DFT results

GGA-PBEsol run on orthorhombic CsCu₂I₃ (#63) finished: E_form = -0.77 eV/atom